r2SCAN gives Y4CuZn (P4/mmm) a rigidity modulus of 32.4 GPa, a modulus of elasticity of 81.2 GPa, a Poisson's ratio of 0.25, a calculated density of 5.23 g/cc, an incompressibility K of 54.6 GPa and a universal anisotropy index A^U of 0.25.
r2SCAN gives Pr4Si2O7Se3 (I41/amd) a rigidity modulus of 50.3 GPa, a modulus of elasticity of 131 GPa, a Poisson's ratio of 0.30, a calculated density of 5.92 g/cc, an incompressibility K of 111 GPa and a universal anisotropy index A^U of 0.25.
r2SCAN gives Y4MnS7 (Cm) a rigidity modulus of 37.2 GPa, a modulus of elasticity of 96.1 GPa, a Poisson's ratio of 0.29, a calculated density of 3.99 g/cc, an incompressibility K of 77.0 GPa and a universal anisotropy index A^U of 0.34. Experiment gives Y4MnS7 (monoclinic, Y5S7 type, C2/m) a density of 3.89 g/cm³ (directly measured density).
r2SCAN gives Er5Si3 (P6_3/mcm) a rigidity modulus of 61.4 GPa, a modulus of elasticity of 147 GPa, a Poisson's ratio of 0.20, a calculated density of 8.12 g/cc, an incompressibility K of 79.5 GPa and a universal anisotropy index A^U of 0.10. When Er5Si3 (P63/mcm) is measured, the density is 8.267 g/cm³ (X-ray).
r2SCAN gives SrCu9Sn4 (I4/mcm) a rigidity modulus of 53.9 GPa, a modulus of elasticity of 138 GPa, a Poisson's ratio of 0.28, a calculated density of 8.18 g/cc, an incompressibility K of 103 GPa and a universal anisotropy index A^U of 0.20.
r2SCAN gives Ba2Pd4ZnGa3 (P-4m2) a rigidity modulus of 19.3 GPa, a modulus of elasticity of 53.4 GPa, a Poisson's ratio of 0.38, a calculated density of 7.64 g/cc, an incompressibility K of 75.1 GPa and a universal anisotropy index A^U of 1.2.
r2SCAN+rVV10 gives C22H28Cl6O9 (R3m) a rigidity modulus of 5.2 GPa, a modulus of elasticity of 13.9 GPa, a Poisson's ratio of 0.34, a calculated density of 1.64 g/cc, an incompressibility K of 14.5 GPa and a universal anisotropy index A^U of 1.7.